Q: What does SevenNet-l3i5 (machine-learned potential) give for monoclinic copper aluminum gallium oxide (Cu$_{2}$AlGaO$_{4}$) (No. 10) (superlattice period 1 + 1)?
A: The Voigt–Reuss–Hill shear modulus is 62.21 GPa, the Young's modulus E in the Hill approximation is 165.0 GPa, the ν$_{H}$ is 0.326, the longitudinal sound velocity v$_{l}$ (polycrystalline) is 6.590 km s⁻¹, the polycrystalline transverse sound velocity is 3.348 km s⁻¹ and the Debye temperature from elastic wave velocities is 506.0 K.

Task: estimate the PET-OMat-S (machine-learned potential) result for monoclinic Sr$_{4}$BiSbBr$_{2}$ (No. 10) (superlattice period 1 + 1).
Answer: bulk modulus B 21 GPa

Task: estimate the GGA-PBEsol result for orthorhombic Ti-Nb-In compound TiNb$_{4}$In (No. 38).
Answer: E$_{form}$ 0.03 eV atom⁻¹

Q: What does PBEsol+DMFT give for monoclinic manganese platinum sulfide (MnPtS$_{4}$) (No. 12)?
A: The theoretical bandgap energy is 0.54 eV.

Q: What does RPA@PBEsol give for FePtNi2 (I-4m2) (remark: doubtful: it includes the strain energy of another functional's geometry)?
A: The E$_{form}$ is -0.21 eV atom⁻¹.

Task: estimate the TM result for monoclinic ordered Mo$_{0.5}$W$_{0.5}$Fe$_{3}$ (No. 12) (superlattice period 2 + 2) (remark: doubtful: it includes the strain energy of another functional's geometry).
Answer: E$_{form}$ 0.09 eV atom⁻¹

Q: What does r²SCAN give for hexagonal TiB$_{2}$?
A: The D(E) averaged from about 0.4 eV below to about 0.4 eV above E$_{F}$ is 0.136 states/eV per atom.

Task: estimate the r²SCAN result for monoclinic Sc-Mn-Co-Al compound Sc$_{2}$Mn$_{2}$CoAl (No. 12).
Answer: magnetic moment 0.76 μB per atom

Task: estimate the r²SCAN result for a sheet of FeCl2.
Answer: D(E) averaged from about 0.2 eV below to about 0.2 eV above E$_{F}$ 0.725 states/eV per atom, spin polarization ratio near the Fermi energy -100 % and maximum site-projected spin moment 3.611 μB

Q: What does DFT-LDA give for trigonal Pb$_{2}$H$_{2}$O$_{2}$ClBr (No. 156)?
A: The electron effective mass is 0.49 m_e.

Task: estimate the MACE-MPA-0 (machine-learned potential) result for orthorhombic Ni-Cu-Ag-Pb compound Ni$_{4}$CuAgPb$_{2}$ (No. 25) (superlattice period 1 + 1).
Answer: Debye temperature from elastic wave velocities 217.2 K

Q: What does r²SCAN give for rutile (TiO$_{2}$)?
A: The median ħω of optical transitions is 5.184 eV.

Q: What does r2SCAN+D3(BJ) give for a sheet of CaMgSbI (two layers, parallel, I over Ca)?
A: The bilayer E$_{bind}$ per unit area is 0.178 J m-2.

Q: What does r²SCAN give for orthorhombic lanthanum palladium germanide (LaPdGe$_{2}$) (No. 63)?
A: The cell volume per atom is 21.1 Å³/atom.

Q: What does GGA-PBEsol give for tetragonal Ta-Ir-Rh-Zn compound TaIrRhZn (No. 119)?
A: The D(E) averaged from about 0.4 eV below to about 0.4 eV above E$_{F}$ is 0.306 states/eV per atom.

Q: What does DFT-LDA give for tetragonal Zr-Fe compound Zr$_{2}$Fe (No. 139)?
A: The magnetic moment is 0.11 μB per atom.

Q: What does HSE give for orthorhombic Zr-Ti-Ag compound Zr$_{2}$Ti$_{2}$Ag (No. 67) (superlattice period 2 + 2)?
A: The E$_{form}$ is 0.03 eV atom⁻¹.

Task: estimate the SCAN+rVV10 result for rhombohedral MoTe$_{2}$F (No. 166) (remark: doubtful: it includes the strain energy of another functional's geometry).
Answer: E$_{form}$ -0.41 eV atom⁻¹

Task: estimate the GGA-PBEsol result for cubic W-Au compound W$_{3}$Au (No. 223).
Answer: D(E) averaged from about 0.4 eV below to about 0.4 eV above E$_{F}$ 0.674 states/eV per atom

Task: estimate the GGA-PBEsol result for hexagonal La$_{2}$AuZnSiGe (No. 187) (superlattice period 1 + 1).
Answer: cell volume per atom 22.6 Å³/atom

Q: What does AFQMC give for trigonal ordered Mg$_{0.5}$Zn$_{0.5}$S (No. 156) (superlattice period 1 + 1)?
A: The cohesive energy (E$_{coh}$) is 3.580 eV atom⁻¹.

Task: estimate the PET-OMat-S (machine-learned potential) result for trigonal CuPdAu$_{2}$Ni$_{2}$Sn$_{4}$ (No. 156) (superlattice period 1 + 1).
Answer: c$_{44}$ 22.12 GPa, ν$_{H}$ 0.417, longitudinal sound velocity v$_{l}$ (polycrystalline) 3.427 km s⁻¹, polycrystalline transverse sound velocity 1.290 km s⁻¹ and Debye temperature from elastic wave velocities 164.8 K

Task: estimate the vdW-DF-cx result for BaAuGa (Pnma).
Answer: D(E) averaged from about 0.4 eV below to about 0.4 eV above E$_{F}$ 0.511 states/eV per atom

Task: estimate the PET-OMat-S (machine-learned potential) result for RbKAuP (Ama2).
Answer: cell volume per atom 31.3 Å³/atom